Simulation summary

Crystal & Functional & Remark & Bond dissociation energy at 0 K [eV] \\
\hline
gas-phase dissociation RuCpH(CO) → RuCpH + CO & ωB97M-V//ωB97X-D3(BJ) & not checked against measurements; far from the other functionals & 1.97 \\